DFT results

compound, symmetry, functional, remark, "energy of mixing ΔE_mix (reference states: Mg3SeTe2 and Mg3STe2, both in space group Immm) [meV/atom]"
Mg6SeSTe4, C2/m, PET-MAD-S 1.6 (machine-learned potential), doubtful: the cell and its end members may not have kept one structure, 0.740